DFT results

C14H19N2O2 in Cc, #9 by r2SCAN+rVV10 → electron DOS effective mass 8.1 m_0, Nc at 300 K 5.8e+20 cm^-3, gap to the next-higher conduction band in the same spin channel 0.00 eV, energy separation to the opposite-spin conduction band minimum 1.14 eV, valence-band hole effective mass 34 m_0, density of states effective mass of holes 10 m_0
MgVF6 in C2 by r2SCAN+U → electron DOS effective mass 15 m_0, Nc at 300 K 1.4e+21 cm^-3, gap to the next-higher conduction band in the same spin channel 0.01 eV, energy separation to the opposite-spin conduction band minimum 0.75 eV, valence-band hole effective mass 9.6 m_0, density of states effective mass of holes 6.3 m_0
CsAmCl6 in R-3m, #166 by r2SCAN+rVV10 → electron DOS effective mass 6.0 m_0, Nc at 300 K 3.7e+20 cm^-3, gap to the next-higher conduction band in the same spin channel 0.05 eV, valence-band hole effective mass 4.1 m_0, density of states effective mass of holes 8.1 m_0, effective density of states in the valence band at 300 K 5.8e+20 cm^-3
Cs2AcScTe4 in P2/m by r2SCAN+rVV10 → electron DOS effective mass 1.1 m_0, Nc at 300 K 3e+19 cm^-3, ΔE to next CB 0.05 eV, valence-band hole effective mass 0.63 m_0, density of states effective mass of holes 0.85 m_0, effective density of states in the valence band at 300 K 2e+19 cm^-3
alpha-GeTe in R3m by r2SCAN+rVV10 → electron DOS effective mass 0.61 m_0, Nc at 300 K 1.2e+19 cm^-3, ΔE to next CB 0.23 eV, valence-band hole effective mass 0.17 m_0, density of states effective mass of holes 0.86 m_0, effective density of states in the valence band at 300 K 2e+19 cm^-3; vs measured: hole mass = 0.3 m_e (2e+20 carriers per cm³, density-of-states)
Tl2CaF8 in C2/m by r2SCAN → electron DOS effective mass 0.62 m_0, Nc at 300 K 1.2e+19 cm^-3, ΔE to next CB 2.36 eV, valence-band hole effective mass 5.9 m_0, density of states effective mass of holes 15 m_0, effective density of states in the valence band at 300 K 1.5e+21 cm^-3
Gd2(SO4)3 in R-3c by r2SCAN → electron DOS effective mass 39 m_0, Nc at 300 K 6.2e+21 cm^-3, gap to the next-higher conduction band in the same spin channel 0.00 eV, energy separation to the opposite-spin conduction band minimum 1.53 eV, valence-band hole effective mass 14 m_0, density of states effective mass of holes 13 m_0
MgNi2TeO6 in P2_1/c, #14 by r2SCAN+U → electron DOS effective mass 0.39 m_0, Nc at 300 K 6.1e+18 cm^-3, gap to the next-higher conduction band in the same spin channel 0.82 eV, valence-band hole effective mass 8.7 m_0, density of states effective mass of holes 13 m_0, effective density of states in the valence band at 300 K 1.2e+21 cm^-3
Na6PdP2 in R-3m, #166 by r2SCAN → electron DOS effective mass 1.6 m_0, Nc at 300 K 4.9e+19 cm^-3, ΔE to next CB 1.53 eV, valence-band hole effective mass 1.6 m_0, density of states effective mass of holes 3.5 m_0, effective density of states in the valence band at 300 K 1.6e+20 cm^-3
CeMn2Ge4O12 in P4/nbm, #125 by r2SCAN+U → electron DOS effective mass 41 m_0, Nc at 300 K 6.6e+21 cm^-3, gap to the next-higher conduction band in the same spin channel 0.00 eV, valence-band hole effective mass 15 m_0, density of states effective mass of holes 10 m_0, effective density of states in the valence band at 300 K 8.2e+20 cm^-3
ZnAs2 in P4_32_12, #96 by r2SCAN → electron DOS effective mass 2.0 m_0, Nc at 300 K 7.1e+19 cm^-3, ΔE to next CB 0.00 eV, valence-band hole effective mass 0.52 m_0, density of states effective mass of holes 1.4 m_0, effective density of states in the valence band at 300 K 4.2e+19 cm^-3; vs measured: ZnAs2 (monoclinic, P21/c): hole mass = 2.45 m_e
TlBeSbCl6 in P3, #143 by r2SCAN+rVV10 → electron DOS effective mass 6.0 m_0, Nc at 300 K 3.7e+20 cm^-3, ΔE to next CB 0.33 eV, valence-band hole effective mass 6.0 m_0, density of states effective mass of holes 8.7 m_0, effective density of states in the valence band at 300 K 6.4e+20 cm^-3
C19H18O in C2 by r2SCAN+rVV10 → electron DOS effective mass 7.1 m_0, Nc at 300 K 4.7e+20 cm^-3, ΔE to next CB 0.81 eV, valence-band hole effective mass 6.0 m_0, density of states effective mass of holes 7.5 m_0, effective density of states in the valence band at 300 K 5.1e+20 cm^-3
Cs3NbSe4 in Pnma, #62 by r2SCAN+rVV10 → electron DOS effective mass 2.4 m_0, Nc at 300 K 9.2e+19 cm^-3, ΔE to next CB 0.00 eV, valence-band hole effective mass 5.7 m_0, density of states effective mass of holes 5.5 m_0, effective density of states in the valence band at 300 K 3.3e+20 cm^-3
InCrF5 in Immm by r2SCAN+U → electron DOS effective mass 1.1 m_0, Nc at 300 K 2.7e+19 cm^-3, gap to the next-higher conduction band in the same spin channel 0.74 eV, density of states effective mass of holes 36 m_0, effective density of states in the valence band at 300 K 5.3e+21 cm^-3, energy offset ΔE to the next same-spin valence band 0.51 eV
C12H12Br4CuN2 in P-1, #2 by r2SCAN+rVV10 → electron DOS effective mass 7.8 m_0, Nc at 300 K 5.5e+20 cm^-3, gap to the next-higher conduction band in the same spin channel 1.42 eV, energy separation to the opposite-spin conduction band minimum 1.39 eV, valence-band hole effective mass 25 m_0, density of states effective mass of holes 7.3 m_0
(H3O)VF6 in P-1, #2 by r2SCAN+rVV10 → electron DOS effective mass 32 m_0, Nc at 300 K 4.5e+21 cm^-3, ΔE to next CB 0.00 eV, valence-band hole effective mass 11 m_0, density of states effective mass of holes 14 m_0, effective density of states in the valence band at 300 K 1.3e+21 cm^-3
K2FeAlB2P4O16(OH)2 in P1, #1 by r2SCAN+U → electron DOS effective mass 26 m_0, Nc at 300 K 3.2e+21 cm^-3, gap to the next-higher conduction band in the same spin channel 0.04 eV, valence-band hole effective mass 8.6 m_0, density of states effective mass of holes 8.5 m_0, effective density of states in the valence band at 300 K 6.2e+20 cm^-3
CsRbNbCl6 in P-31c, #163 by r2SCAN+rVV10 → electron DOS effective mass 7.1 m_0, Nc at 300 K 4.8e+20 cm^-3, gap to the next-higher conduction band in the same spin channel 0.00 eV, energy separation to the opposite-spin conduction band minimum 0.43 eV, valence-band hole effective mass 7.5 m_0, density of states effective mass of holes 3.8 m_0
BaBe2CdH8 in P-3m1, #164 by r2SCAN → electron DOS effective mass 3.2 m_0, Nc at 300 K 1.5e+20 cm^-3, ΔE to next CB 0.67 eV, valence-band hole effective mass 2.2 m_0, density of states effective mass of holes 8.7 m_0, effective density of states in the valence band at 300 K 6.4e+20 cm^-3
(NH4)4P2O7 in C2/c by r2SCAN+rVV10 → electron DOS effective mass 0.52 m_0, Nc at 300 K 9.5e+18 cm^-3, ΔE to next CB 0.81 eV, valence-band hole effective mass 20 m_0, density of states effective mass of holes 22 m_0, effective density of states in the valence band at 300 K 2.6e+21 cm^-3
Rb4Hg3F10 in I4/mmm by r2SCAN → electron DOS effective mass 0.55 m_0, Nc at 300 K 1e+19 cm^-3, ΔE to next CB 0.70 eV, valence-band hole effective mass 1.6 m_0, density of states effective mass of holes 3.7 m_0, effective density of states in the valence band at 300 K 1.8e+20 cm^-3
SrPb2SnCl8 in Pmmm, #47 by r2SCAN+rVV10 → electron DOS effective mass 0.49 m_0, Nc at 300 K 8.7e+18 cm^-3, ΔE to next CB 0.50 eV, valence-band hole effective mass 2.6 m_0, density of states effective mass of holes 3.5 m_0, effective density of states in the valence band at 300 K 1.6e+20 cm^-3
Lu2GeO5 in Pnma, #62 by r2SCAN → electron DOS effective mass 0.41 m_0, Nc at 300 K 6.6e+18 cm^-3, ΔE to next CB 0.69 eV, valence-band hole effective mass 3.0 m_0, density of states effective mass of holes 9.8 m_0, effective density of states in the valence band at 300 K 7.7e+20 cm^-3